Computed values

When Al₁₂Fe₇ (space group P1̄, No. 2) is calculated with DFT (r2SCAN), the highest spin moment in any atom-centred sphere is 2.40 μ_B.